DFT results

methylated amorphous SiO2 (a model of SiOCH), with 2.8 Si-CH3 and 1.4 OH per nm², reaction CHO2* + H2 → HCOOH + H* at a full inhibitor layer of HCOOH (bound by HCOOH + OH* → CHO2* + H2O; 1.4 per nm²), 1.45 nm² cell, gas at 10 Pa by transition-state theory on optB88-vdW//r2SCAN+rVV10 (remark: r2SCAN+rVV10 missed its lab check on layers' densities and losses; one patch of a glass that a learned potential made; the loss may only thin the layer; the slab may have a lower form) -> log10 of the net turnover frequency in s⁻¹ at 150 °C, neglecting competing reactions -19.7, log10 of the net turnover frequency in s⁻¹ at 250 °C, neglecting competing reactions -15.6, log10 of the net turnover frequency in s⁻¹ at 350 °C, neglecting competing reactions -12.8, log10 of the net turnover frequency in s⁻¹ at 450 °C, neglecting competing reactions -10.7
single gas-phase pair of neutral Sn and Bi atoms, lowest potential curve found, separated-atom asymptote set to zero by scalar-relativistic PBE0 (remark: not checked against measurements; lacks spin-orbit coupling, which matters here) -> interaction energy at a separation of 1.2 Å 150.3 eV, interaction energy at a separation of 1.3 Å 97.55 eV, interaction energy at a separation of 1.4 Å 63.73 eV, interaction energy at a separation of 1.5 Å 41.70 eV, interaction energy at a separation of 1.6 Å 27.10 eV, interaction energy at a separation of 1.8 Å 10.65 eV
gaseous Rh(PMe3), name: (trimethylphosphine)rhodium by binary-encounter-Bethe (BEB) theory on Hartree-Fock orbitals with an ωB97M-V threshold (remark: not checked against measurements; Hartree-Fock's electronic state may differ from DFT's) -> total EI cross section (8 eV) 0.537 Å², total EI cross section (10 eV) 1.21 Å², total EI cross section (12 eV) 2.14 Å², total EI cross section (15 eV) 3.94 Å², total EI cross section (20 eV) 7.71 Å², total EI cross section (30 eV) 13.0 Å²
third transition state in the aqueous cleavage of the Si-O bond of Si(OH)2(O⁻)-OSiH3 (a cluster model of SiO2 in an alkali) by water (helped by H3PO4), 3 further explicit waters, etchant at 1 mol/L, associative path; at this point: H transfer by ωB97M-V/SMD//B3LYP-D4 -> Wiberg bond order between the central Si and the leaving O 0.42, IAO charge on the central Si atom 1.86 e, IAO partial charge of the leaving oxygen atom -0.91 e